DFT results

single In adatom at a close-packed step of Au(100) | transition-state theory on PBEsol with r²SCAN+rVV10's prefactor (remark: the same calculation in r2SCAN+rVV10 missed its lab check on barriers) | single-path hop rate of a step-attached adatom along the step foot at 25 °C 1.1e+07 s⁻¹ | single-path hop rate of a step-attached adatom along the step foot at 100 °C 1.3e+08 s⁻¹ | single-path hop rate of a step-attached adatom along the step foot at 250 °C 2.3e+09 s⁻¹ | single-path hop rate of a step-attached adatom along the step foot at 400 °C 1.1e+10 s⁻¹
single Sn adatom at a close-packed step of Ag(100) | transition-state theory on RPBE with r²SCAN+rVV10's prefactor (remark: the same calculation in r2SCAN+rVV10 missed its lab check on barriers) | single-path hop rate of a step-attached adatom along the step foot at 25 °C 3e+07 s⁻¹ | single-path hop rate of a step-attached adatom along the step foot at 100 °C 2.9e+08 s⁻¹ | single-path hop rate of a step-attached adatom along the step foot at 250 °C 3.7e+09 s⁻¹ | single-path hop rate of a step-attached adatom along the step foot at 400 °C 1.5e+10 s⁻¹
lone Pd adatom at a square-microfaceted A step on Pt(111) | transition-state theory on RPBE with PBEsol's prefactor (remark: the same calculation in r2SCAN+rVV10 missed its lab check on barriers) | single-path hop rate of a step-attached adatom along the step foot at 25 °C 1000 s⁻¹ | single-path hop rate of a step-attached adatom along the step foot at 100 °C 88000 s⁻¹ | single-path hop rate of a step-attached adatom along the step foot at 250 °C 1.4e+07 s⁻¹ | single-path hop rate of a step-attached adatom along the step foot at 400 °C 2.4e+08 s⁻¹
single Pd adatom at a close-packed step of Mo(110) | transition-state theory on r²SCAN+rVV10 (remark: this method missed its lab check on barriers; the slab's magnetism may be an artefact) | single-path hop rate of a step-attached adatom along the step foot at 25 °C 3.7e+06 s⁻¹ | single-path hop rate of a step-attached adatom along the step foot at 100 °C 5.1e+07 s⁻¹ | single-path hop rate of a step-attached adatom along the step foot at 250 °C 1e+09 s⁻¹ | single-path hop rate of a step-attached adatom along the step foot at 400 °C 5.5e+09 s⁻¹
Al/Al(111), single adatom at a B-type step with alternating Al and Ge edge atoms | transition-state theory on r²SCAN+rVV10 (remark: this method missed its lab check on barriers; the adatom is metastable, as it's lower once it enters or rearranges the surface; the added element's arrangement is assumed) | single-path hop rate of a step-attached adatom along the step foot at 25 °C 2.1e+07 s⁻¹ | single-path hop rate of a step-attached adatom along the step foot at 100 °C 2.3e+08 s⁻¹ | single-path hop rate of a step-attached adatom along the step foot at 250 °C 3.5e+09 s⁻¹ | single-path hop rate of a step-attached adatom along the step foot at 400 °C 1.6e+10 s⁻¹
lone Sb adatom at a square-microfaceted A step on Co(0001) | transition-state theory on RPBE (remark: the same calculation in r2SCAN+rVV10 missed its lab check on barriers) | single-path hop rate of a step-attached adatom along the step foot at 25 °C 4.5e+06 s⁻¹ | single-path hop rate of a step-attached adatom along the step foot at 100 °C 6.3e+07 s⁻¹ | single-path hop rate of a step-attached adatom along the step foot at 250 °C 1.3e+09 s⁻¹ | single-path hop rate of a step-attached adatom along the step foot at 400 °C 6.8e+09 s⁻¹